First-principles data

Crystal & Symmetry & Method & Calculated minimum vertical gap between the valence and conduction bands [eV] & lab value \\
\hline
rhombohedral Ag$_{2}$Ba$_{2}$Te$_{2}$S & R-3m & DFT (PBE) & 1.36 & - \\
rhombohedral Li$_{3}$ZnInSi$_{2}$ & R3m & hybrid DFT (HSE06) & 0.96 & - \\
monoclinic Cs$_{3}$FeF$_{5}$ & C2/c & r²SCAN+U & 3.89 & - \\
SiH4 & P21/c & r²SCAN+rVV10 & 6.54 & - \\
rhombohedral BiOCl & R-3m & r²SCAN+rVV10 & 3.26 & BiOCl (P4/nmm): smallest direct gap = 3.5 eV (298 K, optical absorption) \\
I2O5 & Cc & hybrid DFT (HSE06) & 3.83 & - \\
KCu3Se2 & P-3m1 & DFT (r2SCAN) & 1.59 & - \\
monoclinic AgAuS & C2/m & hybrid DFT (HSE06) & 1.90 & - \\